μ-Fe7Nb6 (R-3m), (01-12) face by DFT (r2SCAN) -> surface energy per unit area 2.64 J/m²